First-principles data

With r²SCAN, we obtain for BiSbTe2 [No. 156] a Q_LSP (−ε′/ε″) at 300 nm of 1.51, a power reflection coefficient at 300 nm of 70 %, a T_vis (daylight, 10 nm thick film) of 7 % and a polarization contrast in reflectance at 300 nm of 13 points.